1. Zn+Hf co-substituted GaN in the zinc blende structure (cation site fractions: Zn 12.5%, Hf 12.5%), zero pressure, one Ga₃₆Zn₆Hf₆N₄₈ SQS: r2SCAN+rVV10 Bader charge of Ga (average) 1.64 e, Bader charge of Hf (average) 2.31 e, Bader charge of Zn (average) 1.09 e, Bader charge of N (average) -1.66 e
2. H interstitial in amorphous In-Ga-Zn-O (In:Ga:Zn = 4:2:3), defect charge -1, OH group bound through O to Ga, Zn and In at 1.97, 1.97 and 2.33 Å, respectively, next-nearest O at 1.99 Å from H: DFT (r2SCAN) (remark: a learned potential made the glass; this method's wavenumbers just missed their lab check) harmonic ν(O-H) 3509 cm⁻¹, d(O–H) 0.977 Å, Bader charge on H 0.61 e